Calculated properties

Calculations on adsorbed OOH on Mo(110) with preadsorbed PF$_3$ at 3.6 per nm² (simulation cell of 1.12 nm² in the surface plane) with rev-vdW-DF2 (remark: only a state on top of the layer, and a chemisorbed one may have been missed) yield a O-O bond length within the adsorbate of 1.34 Å and a O-H bond length within the adsorbate of 0.99 Å.